Formula, Space group, System, Theory, Result
B2CN, "Pmma, No. 51", -, G0W0@r2SCAN, lifetime of electrons at 2 eV by G0W0 2.9 fs; inelastic mean free path of electrons at 2 eV by G0W0 3.0 nm; inelastic mean free path of electrons at 5 eV by G0W0 1.5 nm; lifetime of holes at 2 eV by G0W0 7.0 fs; inelastic mean free path of holes at 2 eV by G0W0 4.0 nm
IrSi2, Fm-3m, -, G0W0@r2SCAN, lifetime of electrons at 2 eV by G0W0 12.2 fs; inelastic mean free path of electrons at 2 eV by G0W0 9.3 nm; inelastic mean free path of electrons at 5 eV by G0W0 2.1 nm; lifetime of holes at 2 eV by G0W0 7.2 fs; inelastic mean free path of holes at 2 eV by G0W0 4.8 nm
GaAl4, "I4/m, No. 87", -, G0W0@r2SCAN, lifetime of electrons at 2 eV by G0W0 12.2 fs; inelastic mean free path of electrons at 2 eV by G0W0 18.3 nm; inelastic mean free path of electrons at 5 eV by G0W0 4.4 nm; lifetime of holes at 2 eV by G0W0 11.3 fs; inelastic mean free path of holes at 2 eV by G0W0 15.6 nm
Ge5Te4I, R-3m, start: r²SCAN, G0W0@r2SCAN, lifetime of electrons at 2 eV by G0W0 7.1 fs; inelastic mean free path of electrons at 2 eV by G0W0 6.4 nm; lifetime of holes at 2 eV by G0W0 18.6 fs; inelastic mean free path of holes at 2 eV by G0W0 13.3 nm; inelastic mean free path of electrons at 5 eV by G0W0 1.5 nm
CaTaN2, "R-3m, No. 166", start: r²SCAN, G0W0@r2SCAN, lifetime of electrons at 2 eV by G0W0 3.2 fs; inelastic mean free path of electrons at 2 eV by G0W0 1.7 nm; lifetime of holes at 2 eV by G0W0 3.4 fs; inelastic mean free path of holes at 2 eV by G0W0 1.6 nm; inelastic mean free path of electrons at 5 eV by G0W0 1.2 nm
AgAl3, Pm-3m, -, G0W0@r2SCAN, lifetime of electrons at 2 eV by G0W0 12.6 fs; inelastic mean free path of electrons at 2 eV by G0W0 17.1 nm; inelastic mean free path of electrons at 5 eV by G0W0 3.3 nm; lifetime of holes at 2 eV by G0W0 9.9 fs; inelastic mean free path of holes at 2 eV by G0W0 10.1 nm
LiHf3S6, "P-3m1, No. 164", -, G0W0@r2SCAN, lifetime of electrons at 2 eV by G0W0 1.6 fs; inelastic mean free path of electrons at 2 eV by G0W0 0.9 nm; inelastic mean free path of electrons at 5 eV by G0W0 0.7 nm; lifetime of holes at 2 eV by G0W0 10.1 fs; inelastic mean free path of holes at 2 eV by G0W0 3.0 nm
yttrium tritelluride, "Cmcm, No. 63", start: r²SCAN, G0W0@r2SCAN, lifetime of electrons at 2 eV by G0W0 17.3 fs; inelastic mean free path of electrons at 2 eV by G0W0 11.1 nm; lifetime of holes at 2 eV by G0W0 7.5 fs; inelastic mean free path of holes at 2 eV by G0W0 3.2 nm; inelastic mean free path of electrons at 5 eV by G0W0 2.0 nm
Pt3Se4, R-3m, -, G0W0@r2SCAN, lifetime of electrons at 2 eV by G0W0 6.9 fs; inelastic mean free path of electrons at 2 eV by G0W0 2.3 nm; inelastic mean free path of electrons at 5 eV by G0W0 1.2 nm; lifetime of holes at 2 eV by G0W0 7.9 fs; inelastic mean free path of holes at 2 eV by G0W0 2.2 nm
TiTa3C4, "Pm-3m, No. 221", -, G0W0@r2SCAN, lifetime of electrons at 2 eV by G0W0 8.7 fs; inelastic mean free path of electrons at 2 eV by G0W0 3.9 nm; inelastic mean free path of electrons at 5 eV by G0W0 1.5 nm; lifetime of holes at 2 eV by G0W0 14.0 fs; inelastic mean free path of holes at 2 eV by G0W0 10.1 nm
YTiN2, R-3m, -, G0W0@r2SCAN, lifetime of electrons at 2 eV by G0W0 2.4 fs; inelastic mean free path of electrons at 2 eV by G0W0 0.6 nm; inelastic mean free path of electrons at 5 eV by G0W0 0.9 nm; lifetime of holes at 2 eV by G0W0 9.5 fs; inelastic mean free path of holes at 2 eV by G0W0 4.3 nm
Tm5Pb3Ge, "C2/m, No. 12", start: r²SCAN, G0W0@r2SCAN, lifetime of electrons at 2 eV by G0W0 6.5 fs; inelastic mean free path of electrons at 2 eV by G0W0 1.6 nm; lifetime of holes at 2 eV by G0W0 3.7 fs; inelastic mean free path of holes at 2 eV by G0W0 0.9 nm; inelastic mean free path of electrons at 5 eV by G0W0 0.3 nm